Calculations on the dication [Zn(NH2OH)3(H2O)3]²⁺ in water (octahedral, singlet, ligand bound by 1 O on N and 2 amine N, protonated at O on N ×2 and amine N; ligand, in any protonation state: hydroxylamine) with ωB97M-V/SMD//B3LYP-D4 with no outer waters yield a q_IAO(Zn) of 1.54 e, an average IAO charge per NH2OH ligand of 0.08 e, a ⟨q_IAO⟩ of the H₂O ligands of 0.07 e and a max q_IAO(H) of 0.435 e.